Within r²SCAN, Nd2ZnPtO6 (P21/c) (remark: 4f moments left out) is found to have a net magnetization of 0.00 μB/atom.
Within r²SCAN, LaMgAl4 (P6/mmm) is found to have a net magnetization of 0.00 μB/atom.